First-principles data

DFT-PBEsol predicts that Fe2CoPt2Ni (No. 99) has an E_f of -0.08 eV per atom.

DFT (LDA) gives MgTl2SiTe4 (I-42m) (remark: doubtful: the gap is so narrow that the bands may be inverted) a directionally averaged hole effective mass (harmonic mean) of 0.320 m_e.

optPBE-vdW gives Cd5HgS3Se3 (Cm) a directionally averaged hole effective mass (harmonic mean) of 0.180 m_e.

DFT-PBEsol predicts that TbNiAl2 (No. 63) has a N(E) within ~0.2 eV of E_F of 2.341 states/eV per atom, a spin polarisation near the Fermi level of -82.57 % and a maximum spin magnetic moment on a single atom of 5.940 μ_B.

optPBE-vdW gives a neutral P vacancy defect (Vac_P) (4-fold site) in Sr3Ag2Zn2P4 (No. 164) (periodic cell with 33 atoms) a N(E) within ~0.4 eV of E_F of 0.165 states/eV per atom.

DFT (LDA) gives a neutral H interstitial in Zr3SeTe5 (P3m1) (36-atom cell, from the pure elements) (remark: doubtful: it includes the strain energy of another functional's geometry) an E_f of 0.52 eV.

DFT (r2SCAN) predicts that LaScZn2 (110) (No. 123) (9.7 Å thick film) has a surface formation energy of 1.04 J/m^2.

DFT (LDA) predicts that a sheet of TaW2SnS8 (Cm) (1 layer) has an E_vac − E_F of 6.10 eV.

DFT-PBEsol gives AcZnPO (P4/nmm) (remark: without LO-TO splitting) a highest optical phonon frequency at Γ of 443 cm^-1.

MACE-MPA-0 (machine-learned potential) gives Ni3CuSn3 (Cm) an E_f of -0.10 eV per atom.

Experiment gives undoped SrHfO3 (cubic perovskite, Pm-3m) a band gap of 6.1 eV. DD-PBE0 gives Pt substituting for Hf in tetragonal SrHfO3 (I4/mcm) (12.5% Pt) a calculated largest gap near E_F of 4.676 eV and a calculated electronic gap between occupied and empty levels of 4.676 eV.

DFT-PBEsol gives Ag6Ni2RhAu3 (Cmmm) a bulk modulus B of 154 GPa.

SevenNet-0 (machine-learned potential) gives RuIrO4 (No. 109) a bulk modulus B of 238 GPa.

hybrid DFT (HSE06) gives a neutral Ni-on-Fe antisite defect (Ni_Fe) (next to 5 Ni and 7 Pt) in Fe3Pt4PdNi4 (No. 6) (periodic cell with 24 atoms) a N(E) within ~0.4 eV of E_F of 0.281 states/eV per atom, a spin polarisation near the Fermi level of -28.04 %, a total magnetization of the cell of 30.31 μ_B and a maximum spin magnetic moment on a single atom of 3.691 μ_B.

vdW-DF-C09 predicts that S substituting for O in La5B2N4O2 (P-1) (1 in 4) (remark: doubtful: it includes the strain energy of another functional's geometry) has an energy of substitution of 2.26 eV.

DFT-PBEsol predicts that Te substituting for Se in Ti3Se (P1) (1 in 8) (remark: doubtful: it relaxed to a cell whose proportions differ from the given one's by over 8%) has a N(E) within ~0.4 eV of E_F of 0.876 states/eV per atom.